DFT results

Within r2SCAN, AlInGaBSb4 in Pm is found to have an average distance from Sb to the nearest atom of 2.430 Å.